Computed values

We ran PBEsol+SOC on orthorhombic Ta4NbRh [Cmmm] and found that its resistivity at 300 K (a) is 10 μΩ cm, its resistivity at 300 K (b) is 22 μΩ cm and its resistivity at 300 K (c) is 11 μΩ cm.

When tetragonal Ca2RhAgN [P4/mmm] is calculated with DFT-r2SCAN, the resistivity at 300 K (a) is 28 μΩ cm and the resistivity at 300 K (c) is 3.5 μΩ cm.

When orthorhombic V3B4 [Immm] is calculated with DFT-r2SCAN, the resistivity at 300 K (a) is 8.7 μΩ cm, the resistivity at 300 K (b) is 11 μΩ cm and the resistivity at 300 K (c) is 11 μΩ cm.

We ran DFT-r2SCAN on tetragonal Sr2PdPt3Al4 [P-4m2] and found that its resistivity at 300 K (a) is 20 μΩ cm and its resistivity at 300 K (c) is 41 μΩ cm.

When hexagonal TiAs [P6_3/mmc] is calculated with DFT-r2SCAN, the resistivity at 300 K (a) is 33 μΩ cm and the resistivity at 300 K (c) is 46 μΩ cm.

We ran DFT-r2SCAN on InTi4N2S [P-6m2] and found that its resistivity at 300 K (a) is 28 μΩ cm and its resistivity at 300 K (c) is 55 μΩ cm.

We ran DFT-r2SCAN on rhombohedral Sc2SiTe [R-3m] and found that its resistivity at 300 K (a) is 21 μΩ cm and its resistivity at 300 K (c) is 24 μΩ cm.

We ran PBEsol+SOC on tetragonal YAgSb2 [P4/nmm] and found that its resistivity at 300 K (a) is 18 μΩ cm and its resistivity at 300 K (c) is 62 μΩ cm.

When tetragonal TbCoSi3 [I4mm] is calculated with DFT-r2SCAN, the resistivity at 300 K (a) is 20 μΩ cm and the resistivity at 300 K (c) is 27 μΩ cm.

We ran DFT-r2SCAN on tetragonal LaRh2Zn4 [P4_2/mnm] and found that its resistivity at 300 K (a) is 24 μΩ cm and its resistivity at 300 K (c) is 16 μΩ cm.

When tetragonal IrAl4Ge [I4_1/amd] is calculated with PBEsol+SOC, the resistivity at 300 K (a) is 18 μΩ cm and the resistivity at 300 K (c) is 17 μΩ cm.

We ran DFT-r2SCAN on hexagonal YNiAl [P-62m] and found that its resistivity at 300 K (a) is 58 μΩ cm and its resistivity at 300 K (c) is 24 μΩ cm.

We ran DFT-r2SCAN on tetragonal CaAu4Cd2 [I4/mmm] and found that its resistivity at 300 K (a) is 12 μΩ cm and its resistivity at 300 K (c) is 17 μΩ cm.

When Nb3Si2 [P4/mbm] is calculated with DFT-r2SCAN, the resistivity at 300 K (a) is 36 μΩ cm and the resistivity at 300 K (c) is 84 μΩ cm.

When orthorhombic IrB [Cmcm] is calculated with DFT-r2SCAN, the resistivity at 300 K (a) is 8.6 μΩ cm, the resistivity at 300 K (b) is 16 μΩ cm and the resistivity at 300 K (c) is 10 μΩ cm.

When hexagonal YScZn2Sn2 [P6_3/mmc] is calculated with PBEsol+SOC, the resistivity at 300 K (a) is 17 μΩ cm and the resistivity at 300 K (c) is 31 μΩ cm.